Q: What does LDA give for a neutral Cu vacancy in PtCuAl6 (space group Pmmm) (32-atom cell, from the pure elements) (remark: doubtful: it includes the strain energy of another functional's geometry)?
A: The energy of formation is 0.75 eV.

Q: What does HSE06 give for a neutral sulfur-on-mercury antisite (site 1 of 2) in trigonal Zn4Hg2S5Se (space group P3m1, no. 156) (36-atom cell, μi = μi(pure element)) (remark: doubtful: it includes the strain energy of another functional's geometry)?
A: The energy of formation is 2.22 eV.

Q: What does vdW-DF3-opt2 give for a neutral Pt-on-Ta antisite in TaPtS2Se2 (space group P3m1) (24-atom cell, from the pure elements) (remark: doubtful: it includes the strain energy of another functional's geometry)?
A: The energy of formation is 2.21 eV.

Task: estimate the LDA result for a neutral vacant zinc site in monoclinic ZnCu3 (space group C2/m, no. 12) (32-atom cell, Zn-rich growth conditions) (remark: doubtful: it includes the strain energy of another functional's geometry).
Answer: energy of formation 1.76 eV

Q: What does PET-OMAD-S (machine-learned potential) give for a neutral Al interstitial in La14InAl (space group P4/mmm) (32-atom cell, from the pure elements)?
A: The energy of formation is -0.37 eV.

Task: estimate the PBEsol result for a neutral vacant silver site (site 2 of 2) in monoclinic Ag3Au2 (space group C2/m, no. 12) (30-atom cell, Ag-rich growth conditions).
Answer: energy of formation 0.96 eV

Q: What does HSE06 give for a neutral vacant nitrogen site (site 3 of 5) in monoclinic TiHf5CN5 (space group Pm, no. 6) (24-atom cell, μi = μi(pure element)) (remark: doubtful: it includes the strain energy of another functional's geometry)?
A: The energy of formation is 3.00 eV.

Task: estimate the r²SCAN result for a neutral gallium-on-scandium antisite (site 1 of 2) in trigonal GaIn3Sc2N6 (space group P3m1, no. 156) (36-atom cell, μi = μi(pure element)).
Answer: energy of formation 4.30 eV

Task: estimate the HSE06 result for a neutral vacant oxygen site (site 1 of 3) in monoclinic LaTeO4F (space group C2/m, no. 12) (28-atom cell, μi = μi(pure element)).
Answer: energy of formation 0.42 eV

Task: estimate the r2SCAN+D3(BJ) result for a neutral vacant sulfur site (site 2 of 5) in triclinic Zr2Hf2S5Te3 (space group P1, no. 1) (24-atom cell, μi = μi(pure element)).
Answer: energy of formation 4.35 eV

Task: estimate the PBEsol result for a neutral Se interstitial in CdHgZn6Se8 (space group P-42m) (32-atom cell, from the pure elements).
Answer: energy of formation 1.83 eV

Q: What does LDA give for a neutral N vacancy (next to 1 Ga and 5 Sc) in Sc3GaN4 (space group C2/m) (32-atom cell, from the pure elements) (remark: doubtful: it includes the strain energy of another functional's geometry)?
A: The energy of formation is 3.71 eV.